Simulation summary

Au3Ca8Si12 [No. 38], neutral calcium vacancy defect (v_{Ca})
functional: r²SCAN
change in total supercell magnetisation on introducing a vacancy: 0.00 μB

Nb3Zr13N16 [No. 221], neutral nitrogen vacancy defect (v_{N})
functional: GGA-PBEsol
change in total supercell magnetisation on introducing a vacancy: 0.00 μB

AlHf3N [No. 63], neutral nitrogen vacancy defect (v_{N})
functional: r²SCAN
change in total supercell magnetisation on introducing a vacancy: 0.00 μB

Bi2CaO4 [No. 12], neutral bismuth vacancy defect (v_{Bi})
functional: r²SCAN+rVV10
change in total supercell magnetisation on introducing a vacancy: 1 μB

IrRuSbTeS2 [No. 4], neutral tellurium vacancy defect (v_{Te})
functional: r²SCAN+rVV10
change in total supercell magnetisation on introducing a vacancy: 0.00 μB

Nb3Ge [No. 86], neutral germanium vacancy defect (v_{Ge})
functional: r²SCAN
change in total supercell magnetisation on introducing a vacancy: 0.00 μB

HfCoY2O6 [No. 14], neutral oxygen vacancy defect (v_{O})
functional: r²SCAN+U+rVV10
change in total supercell magnetisation on introducing a vacancy: 0.00 μB

Si3C3H4 [Imm2], neutral Si vacancy
functional: r²SCANh
change in total supercell magnetisation on introducing a vacancy: 0.00 μB